Calculated properties

a-HfO2/a-Al2O3 stack, Hf atom (bonded to 6 O at 1.93 to 2.79 Å; 2.5 Å from the defect's centre; 1.1 Å into the amorphous HfO2 from the interface) at an O vacancy (charge +2; 1.0 Å into the amorphous Al2O3 from the interface) in a stack | HSE06 ΔSCF (remark: atoms' shifts narrowly missed their lab check; one small model of the interface; includes a wider rearrangement of the stack; the frozen core made Hf's shifts 21% too large in test molecules) | ΔBE (Hf 4f, same atom, with defect minus without) 0.39 eV
NiAs-type PdSb, r2SCAN-relaxed structure | LAK | areal ballistic conductance for transport normal to the (0001) plane 0.773 ×10¹⁵ S/m² | areal ballistic conductance for transport normal to the (10-10) plane 0.706 ×10¹⁵ S/m² | areal ballistic conductance for transport normal to the (11-20) plane 0.729 ×10¹⁵ S/m² | areal ballistic conductance for transport normal to the (10-11) plane 0.716 ×10¹⁵ S/m²